First-principles data

Within LAK ΔSCF on r²SCAN geometries, an In atom (neighbours O at 2.03, 2.17, 2.20, 2.28 and 2.42 Å; H at 1.80 Å; nearest metal Ga at 2.96 Å; 1.8 Å from the defect) at interstitial H (charge -1; as H on metal; nearest metals In at 1.8 Å, Zn at 1.9 Å, Zn at 2.1 Å, Zn at 2.3 Å and In at 3.2 Å) in amorphous InGaZnO<sub>4</sub> quenched at 3 K/ps (remark: not checked against measurements; a learned potential made the glass; usually not the lowest form at this charge; includes a lasting rearrangement of the glass; without the cell's charged background, about 0.2 eV higher per unit of positive charge) is found to have an In 3d XPS binding energy shift vs. the mean over In atoms in the defect-free film of -0.35 eV.